With r²SCAN, we obtain for the (11-20) facet of Li3YAs2 in #164 (12.6 Å film) a calculated smallest valence-to-conduction band gap at the same k-point of 1.381 eV.

With HSE06+D3(BJ), we obtain for a sheet of AsSeCl in P63mc (1 layer) a calculated smallest valence-to-conduction band gap at the same k-point of 2.715 eV.

With optB86b-vdW, we obtain for NaLi2LaP2 in #164 a calculated smallest valence-to-conduction band gap at the same k-point of 1.174 eV.

With HSE06, we obtain for the (100) facet of BeZn3S4 in #121 (13.1 Å film) a calculated smallest valence-to-conduction band gap at the same k-point of 2.391 eV.

With r2SCAN+D3(BJ), we obtain for ordered Hf0.25Zr0.75S2 in #166 a calculated smallest valence-to-conduction band gap at the same k-point of 1.141 eV.

Calculations on a (101) film of BaCaAsF (about 8 Å thick (on the ordered crystal's own axes), with Pb for the outermost Ca) with sX-LDA yield a calculated smallest valence-to-conduction band gap at the same k-point of 1.133 eV.

With r²SCAN, we obtain for the (010) facet of ordered Mg0.4Cd0.4Hg0.2S in #8 (6.1 Å film) a calculated smallest valence-to-conduction band gap at the same k-point of 2.495 eV.

With r2SCAN+D3(BJ), we obtain for a sheet of ordered SnS1.5Se0.5 in #2 (1 layer) a calculated smallest valence-to-conduction band gap at the same k-point of 1.665 eV.